amorphous SiO2 with 4.1 OH per nm², reaction O-[C4H12NSi]* + HfCl4 → O-HfCl3* + [C4H12NSi]Cl at a full inhibitor layer of bis(dimethylamino)dimethylsilane (bound by SiMe2(NMe2)2 + H* → SiC4H12N* + C2H7N; 2.1 per nm²), 1.45 nm² cell, gas at 10 Pa
functional: transition-state theory on ωB97M-V//r2SCAN+rVV10
remark: not checked against measurements; from a constrained structure, not a true saddle; one patch of a glass that a learned potential made; other bonds change too; the slab has a lower form; with estimated vibrations
log10 of the net rate per site in s⁻¹, ignoring competing reactions (150 °C): -4.0
log10 of the net rate per site in s⁻¹, ignoring competing reactions (250 °C): -1.6
log10 of the net rate per site in s⁻¹, ignoring competing reactions (350 °C): -1.4